Calculated properties

Formula	Symmetry	System	Theory	Remark	Result
α-quartz SiO2	P3221, No. 154	N(O)–Na(i) complex, in its lowest form at each charge	r2SCAN	not checked against measurements	relaxation volume ΔV_rel of the 0 charge state 21.8 Å^3; slope of the defect formation energy versus biaxial strain in the (001) plane (tensile positive) for charge state 0 -121 meV/%; dE_f/dε for uniaxial stress ∥ [100] (ε > 0 in tension, q = 0, min. over orientations) -85 meV/%; highest slope of formation energy vs. tensile strain among defect orientations, uniaxial stress along [100], charge 0 -1 meV/%
NO* on Ir(100)	-	-	detailed balance with unit sticking on optB88-vdW//rev-vdW-DF2	the same calculation in rev-vdW-DF2 missed its lab check on binding energies	log10 of the desorption rate constant in s⁻¹ at 200 °C -9.8; log10 of the desorption rate constant in s⁻¹ at 300 °C -5.2; log10 of the desorption rate constant in s⁻¹ at 400 °C -2.0
monoclinic ZrO2	P21/c, No. 14	Au(Zr), net spin 0 μB at charge -1 and 1 μB at charge -2	HISS	the host also self-traps holes; such barriers missed their lab check, and real ones can be far lower	classical barrier to hole trapping by the defect in charge state -2, from configuration-coordinate curves 1.16 eV; Marcus barrier height for hole trapping at the defect with charge -2 0.92 eV
O interstitial near the amorphous Hf0.5Zr0.5O2/amorphous SiO2 interface	-	5.8 Å into the amorphous Hf0.5Zr0.5O2 from interface 2, bonded to 2 O at charge +2, bonded to 1 Hf + 2 Zr at charge -2	HSE06	one site in one model; its depth differs with its charge; this method missed its lab check	isotropic part of the 17O hyperfine tensor at the atom with the largest spin, charge state +1 -55.4 MHz
gaseous Mo(OH)4Cl	-	-	ωB97X-D3(BJ)	-	μ 0.28 D
Nb3B4	Immm, No. 71	-	PBEsol	not checked against measurements	a-axis ρ₀λ figure of merit in the constant-mean-free-path approximation 8.65 ×10⁻¹⁶ Ω m²; (ρ₀λ)_b, constant mean free path 10.6 ×10⁻¹⁶ Ω m²; ρ₀λ product along c (constant mean free path approximation) 12.2 ×10⁻¹⁶ Ω m²; direction-averaged ρ₀λ product (constant mean free path approximation) 10.3 ×10⁻¹⁶ Ω m²
reaction Ni(acac)2* → Ni(CH3C(O)CHC(CH2)O)(acac)* + H* on Ni/Si-terminated NiSi(111) precovered with 3.9 CH3 per nm²	-	1.54 nm² cell, acac: acetylacetonate	rev-vdW-DF2	-	C–H distance in the transition state, breaking bond 1.77 angstrom; modulus of the imaginary harmonic frequency of the transition structure on a rigid slab 617 cm^-1; net adsorbate charge at the transition state from Bader analysis -1.90 e; ZPE correction to the forward barrier -0.19 eV
[TiO(C2H4O2)2(H2O)3]2+ in water	-	distorted octahedral, singlet, ligand bound by 2 carboxyl O, protonated at carboxyl O ×2; ligand, in any protonation state: acetate	B3LYP-D4/C-PCM with no outer waters	-	maximum harmonic vibrational wavenumber 3808 cm^-1
gas-phase ion-pair formation e⁻ + GeCl3(SMe) → GeCl3⁻ + SMe⁺ (rearranged) + e⁻	-	-	r²SCAN-D4//ωB97X-D3(BJ)	not checked against measurements	thermodynamic threshold (T = 0 K) 7.15 eV
gaseous PdCp2	-	name: bis(cyclopentadienyl)palladium	ωB97X-D3(BJ)	a ground state's spin is unsure	zero-point vibrational energy 4.534 eV
SiH2I adsorbed on Si-terminated MnP-type RhSi(011) (axes b < a < c) precovered with 4.4 CH2CHCH2 per nm²	-	1.58 nm² cell	r²SCAN+rVV10//rev-vdW-DF2	the same calculation in rev-vdW-DF2 missed its lab check on clean surfaces; the layer rearranges into a higher form than its reference, and a lower one may exist	E_f [SiH4(g)/HI(g)/H2(g) reference] -1.46 eV; coverage-induced change in adsorption energy from the clean surface (positive if weaker) 1.02 eV
cyclic adsorbate cyclo[C(CH2CH3)CH2CH2CHCH] on a Rh(100) slab	-	-	r²SCAN+rVV10//rev-vdW-DF2	the same calculation in rev-vdW-DF2 missed its lab check	formation energy relative to CH4(g) and H2(g) 4.81 eV
monoclinic (P21/c) HfO2 with Nd on 6.25% of the cation sites and compensating vacancies on 1.56% of the O sites	-	clamped to the polar phase's (001) plane at 0% biaxial strain, in its own lowest orientation, one quasi-random Hf30Nd2O63 cell	PBEsol	not checked against measurements	εr^S (static, mean) 18.6; ε⊥ at constant strain (long axis ∥ film normal, twofold axis in the film plane) 15.7; ε∞ (mean) 4.95; lowest eigenvalue of the clamped static dielectric tensor 15.4; intermediate principal static dielectric constant at constant strain 19.8; maximum principal value of the clamped static dielectric tensor (constant strain) 20.5
S-doped GaSb (F-43m, 6.25% of Sb sites substituted, 1.1×10²¹ cm⁻³)	-	periodic array of neutral dopants, at the undoped r2SCAN+rVV10 lattice, no spin-orbit coupling	LAK on r²SCAN geometries	not checked against measurements	L-valley energy relative to the conduction band minimum in the undoped host 0.132 eV; dopant-induced change in the L-valley offset from the conduction band edge 0.315 eV; Δ-valley energy at 0.81 Γ–X relative to the CBM (undoped) 0.467 eV; doping-induced shift of the conduction band valley at 0.81 of the way from Γ to X relative to the band edge 0.326 eV
CH3O(ads) on Ru(0001) at a preadsorbed dmpd coverage of 1.3 nm⁻²	-	1.59 nm² cell, dmpd: 2,4-dimethylpentadienyl	rev-vdW-DF2	this method missed its lab check on clean surfaces; the clean surface's cell may differ in width	coverage-induced change in adsorption energy from the clean surface (positive if weaker) 0.15 eV
freestanding (110)-oriented rutile SnO2 (P42/mnm) film 6 cation layers thick	-	2×1 cell, bare	r²SCAN+rVV10	not checked against measurements	vertical distance from cation layer 1 to cation layer 2, counted from the surface and averaged over the upper and lower faces 3.399 angstrom; vertical distance from cation layer 2 to cation layer 3, counted from the surface and averaged over the upper and lower faces 3.353 angstrom; vertical distance from cation layer 3 to cation layer 4, counted from the surface and averaged over the upper and lower faces 3.353 angstrom
amorphous ternary oxide containing indium and gallium in a mole ratio of 1 to 2	-	O atom (bonded to 1 In and 3 Ga; to 1 In and 2 Ga without the defect; 3.81 Å from the defect) at an O vacancy (charge +2; the missing O was bonded to 3 In and 1 Ga; nearest metals Ga at 2.3 Å, In at 2.3 Å, In at 2.4 Å, In at 2.7 Å and Ga at 2.9 Å)	r2SCAN	such values missed their lab check; a learned potential made the glass; the sign means little, as η is near 1	¹⁷O quadrupole coupling constant (C_Q) 3.12 MHz; quadrupolar asymmetry 0.94
O vacancy with 2 H atoms added near the interface between Si4O5N2 and Si(001)	-	4.7 Å into the amorphous Si4O5N2 from interface 1	HISS	one site in one model; its depth differs with its charge; not checked against measurements	−ΔE for the capture of 2 free H atoms, with q = 0 before and after capture 7.55 eV; energy released on binding 2 free H atoms, EF = E_CBM of Si 7.55 eV
C6H6* on TiSi2(131) (C54 phase, Si/Ti termination, cell with a < b < c)	-	-	RPBE//rev-vdW-DF2	the same calculation in rev-vdW-DF2 missed its lab check	ΔE_ads (negative for stable adsorption) -0.10 eV; formation energy relative to CH4(g) and H2(g) 6.90 eV
adsorbate-free Ta (110) facet	-	F atom (bonded to 3 Ta of the surface; one of 2 alike) of reacted XeF2 (split into Xe (with no bond to the surface) and 2 × F (on Ta)), coverage 0.81 per nm²	PBEsol ΔSCF on r²SCAN+rVV10 geometries	not checked against measurements; other products may be lower	F 1s binding energy shift relative to F bonded to Xe in gas-phase XeF2 (work function of the adsorbate-free surface added) -1.14 eV
amorphous InGaZnO4 cooled from the melt at 270 K/ps	-	O vacancy holding one H (charge 0; as H on metal; the missing O was bonded to 1 In, 1 Ga and 1 Zn; nearest metals Ga at 1.3 Å, Zn at 2.2 Å, In at 2.3 Å, In at 3.1 Å and Ga at 3.5 Å)	LAK on r²SCAN geometries	not checked against measurements; a learned potential made the glass; it may ionize in a larger cell; this form is never the stable one in HSE06	second-moment width √M2 of the full In, Ga and H ESR hyperfine envelope 74.3 mT; standard deviation of the full EPR spectrum due to In, Ga and H hyperfine splittings excluding the largest-contributing nucleus 28.1 mT; unpaired-spin participation ratio relative to the cell size (about 170 atoms) 0.042
B-site-doped BP (F-43m) with 6.7×10²⁰ Sn atoms per cm³ (1.56% of that sublattice)	-	periodic array of neutral dopants, at the undoped r2SCAN lattice, no spin-orbit coupling	HSE06 on r²SCAN geometries	not checked against measurements	rms electron–impurity matrix element times supercell volume at momentum transfer 0.69 Å⁻¹, 0.04 eV from the band edge 8 eV Å³
P21/c monoclinic phase of Hf0.5Zr0.5O2 with N dopants at 3.12% of anion sites and charge-neutralizing O vacancies at 1.56% of sites	-	clamped to the polar phase's (111) plane at 0% biaxial strain, in its own lowest orientation, one quasi-random Hf16Zr16O61N2 cell	LDA	not checked against measurements; the monoclinic phase is strongly distorted	total energy relative to the ferroelectric orthorhombic (Pca2_1) film 51.9 meV per formula unit
free-standing (100) slab of tetragonal (P42/nmc) Hf0.5Zr0.5O2 with 8 cation layers	-	indexed on a 3.6 × 3.6 × 5.2 Å cell, Hf and Zr in alternate planes, with 5 H2O taken up on each face per 37 Å² cell	r²SCAN+rVV10	this method missed its lab check; the bare film is only metastable; it may have no barrier to the lower form; only metastable	E_ads per H2O on the clean slab (negative if exothermic) -1.261 eV
short-circuited metal-insulator-metal stack (metal: Ir(111), insulator: wurtzite Al0.67Sc0.33N(0001))	-	8 cation planes thick, ordered alloy with zigzag chains of the rarer cation, fcc Ir strained to fit the film, abrupt single-domain model, polarized from bottom to top, with one N moved from the film's outermost layer into the electrode at the top interface, one per 55 Å², neutral cell, planes counted from the interface that the polarization points away from	r²SCAN+rVV10	not checked against measurements	polar cation–anion offset (out of plane, cation plane no. 1) 0.46 angstrom; polar cation–anion offset (out of plane, cation plane no. 2) 0.50 angstrom; polar cation–anion offset (out of plane, cation plane no. 3) 0.49 angstrom; polar cation–anion offset (out of plane, cation plane no. 4) 0.49 angstrom; polar cation–anion offset (out of plane, cation plane no. 5) 0.50 angstrom; polar cation–anion offset (out of plane, cation plane no. 6) 0.49 angstrom
clean monoclinic HfO2(-111)	-	ordered monolayer of the carboxylic acid C7HF5O2 (R-COOH → RCOO* + H*, R = pentafluorophenyl, H* on a surface anion), 3.44 molecules per nm², 3 per cell	r²SCAN+rVV10 on rev-vdW-DF2 geometries	not checked against measurements	SAM formation energy per molecule vs the unfunctionalized surface and gas-phase precursor (negative if exothermic) -3.13 eV
amorphous indium gallium zinc oxide with an atomic ratio of In:Ga:Zn = 1:2:1	-	In atom (bonded to 5 O and 1 H; to 6 O without the defect; 1.98 Å from the defect) at an O vacancy holding one H (charge -1; as H on metal; the missing O was bonded to 2 In, 1 Ga and 1 Zn; nearest metals Zn at 1.9 Å, In at 2.3 Å, In at 2.3 Å, Ga at 2.5 Å and In at 3.4 Å)	r2SCAN	not checked against measurements; a learned potential made the glass; it may ionize in a larger cell; metals trap two of the electrons, and in HSE06 such forms are almost never as stable as charge +1; without the cell's charged background, about 0.2 eV higher per unit of positive charge; with the core hole its sign may differ	In 1s binding energy shift without final-state effects, relative to the In average in the defect-free film -0.19 eV; initial-state chemical shift of the In 1s XPS binding energy from the same atom's defect-free value 0.09 eV
a-Al2SiO5	-	reaction Al-O + HCl → Al-Cl + H-O of one molecule with one Al-O bond, at one 1.92 Å bond picked for a low transition state, with the attacked Al bonded to 5 O, and the leaving O to 3 Al at angles of 124° and 127° to the bond, at the transition state	r²SCAN+rVV10	a learned potential made the glass	atoms-in-molecules (AIM) charge on the Al undergoing attack 2.51 e; Bader charge q(O) of the leaving atom -1.61 e; QTAIM charge of the molecule's Cl atom -0.49 e; net atomic charge of the transferred H from Bader analysis 0.42 e
amorphous indium gallium zinc oxide with an atomic ratio of In:Ga:Zn = 1:3:2	-	O atom (bonded to 2 Ga and 1 Zn; 2.64 Å from the defect) at an O vacancy (charge +2; the missing O was bonded to 3 Ga and 1 Zn; nearest metals Ga at 2.1 Å, Ga at 2.3 Å, Ga at 2.3 Å, Zn at 2.4 Å and Ga at 3.0 Å)	r2SCAN	such values missed their lab check; a learned potential made the glass	¹⁷O quadrupole coupling constant (C_Q) 5.12 MHz; quadrupolar asymmetry 0.17
Ru2Al3	I4/mmm, No. 139	vacancy-assisted bismuth migration, on Al's site, paired with a vacancy of Al	r2SCAN	-	Bader atomic charge of bismuth in the transition-state configuration -0.30 e; magnetic moment of Bi at the transition state 0 μ_B; saddle-point relaxation volume 6.0 Å^3; shortest Bi-Ru interatomic distance at the saddle point 2.62 angstrom; shortest Bi-Al interatomic distance at the saddle point 2.69 angstrom
gaseous Sc(tBu)Cl2⁻	-	doublet, anion of: (tert-butyl)dichloroscandium	ωB97X-D3(BJ)	-	Sc–C interatomic distance (central atom to ligand) 2.270 angstrom; Sc–Cl interatomic distance (central atom to ligand) 2.415 angstrom; minimum bond angle θ(C–Sc–Cl) 113 °; widest C–Sc–Cl angle 117 °; Cl–Sc–Cl angle 130 °
β-Ga2O3	C2/m	Fe on Ga's site next to S on O's site, charge 0, spin 5/2, on the O site with 3 Ga at a mean 1.91 Å and the Ga site with 6 O at a mean 2.00 Å, about C1 symmetry, nucleus: O with 3 Ga at 1.86 to 2.10 Å and 1 Fe at 2.01 Å, 2.01 Å from the atom with the most spin	DD-PBE0 on HSE06 geometries	-	¹⁷O isotropic hyperfine coupling constant -9.26 MHz; anisotropic ¹⁷O hyperfine coupling constant b (A∥ = a + 2b) -2.61 MHz; e²qQ/h for ¹⁷O -2.59 MHz; net unpaired spin inside the atomic Voronoi polyhedron 0.093 electrons